We ran scalar-relativistic r2SCAN on an isolated pair of neutral Ga and Tl atoms (lowest electronic state found, relative to the separate atoms) (remark: not checked against measurements) and found that its interaction energy (0.8 Å apart) is 538.1 eV, its interaction energy (0.9 Å apart) is 334.8 eV and its interaction energy (1 Å apart) is 211.4 eV.
When S-doped GaAs (F-43m, 3.4×10²⁰ cm⁻³, 1.56% of As sites substituted) (neutral dopants in a periodic supercell, undoped r2SCAN lattice parameters, without SOC) is calculated with r²SCAN (remark: the same calculation in HSE06 missed its lab check; the sampled k-points may miss some valleys), the optical effective mass of the electrons is 0.180 m_e and the unscreened plasma energy is 1.62 eV.
We ran rev-vdW-DF2 on the band of the C-H stretch of CH3 bonded to Ru and Si (the 3rd highest in wavenumber of 3 such; one mode per cell) at the reacting site before the step Cl* + SiMe3* → SiMe3Cl (earlier: SiMe3Cl dissociates at its bond to Cl) on bare Ru(0001) (1.0 nm² cell) and found that its mean length of the stretching bonds is 1.138 Å.
When randomly placed Al atoms on Ir sites in IrAl in Pm-3m (2.8 per 100 lattice sites, or 6% of the Ir sites) is calculated with GGA-PBEsol, the shortest distance from Ir to the nearest Ir is 2.96 Å, the shortest distance from Ir to the nearest Al is 2.53 Å and the shortest distance from Al to the nearest Al is 2.61 Å.